[RPBE] F diffusion along the Σ3 (112)[1-10] symmetric tilt grain boundary in fcc Rh (remark: the same calculation in r2SCAN missed its lab check): migration barrier of the pair of substitutional F and a vacancy on Rh sites (along [1-10]) = 1.17 eV, migration barrier of the pair of substitutional F and a vacancy on Rh sites (along [11-1]) = 1.40 eV, migration barrier of the interstitial F (along [1-10]) = 0.40 eV, migration barrier of the interstitial F (along [11-1]) = 1.87 eV